Task: estimate the GFN1-xTB (tight binding) result for Mo3ReS8 [P-6m2] (under 0.5 GPa) (remark: doubtful: it relaxed to a cell whose proportions differ from the given one's by over 8%).
Answer: DOS near EF (about ±0.4 eV) 0.210 states/eV per atom

Task: estimate the r²SCAN result for In6GaP5As2 [I4mm] (under biaxial strain of +0.8% in the (001) plane) (remark: doubtful: the average over energy may be far from the value at the Fermi level itself, and can even change the other way).
Answer: DOS near EF (about ±0.4 eV) 0.415 states/eV per atom

Q: What does GGA-PBEsol give for RbAgCuBr4 [P4_2/mmc] (under biaxial strain of -1% in the (100) plane) (remark: doubtful)?
A: The DOS near EF (about ±0.4 eV) is 0.195 states/eV per atom.

Task: estimate the GGA-PBE result for TiMoN2 [P-6] (+2% uniaxial strain along [11-20], other dimensions held) (remark: doubtful).
Answer: DOS near EF (about ±0.4 eV) 0.248 states/eV per atom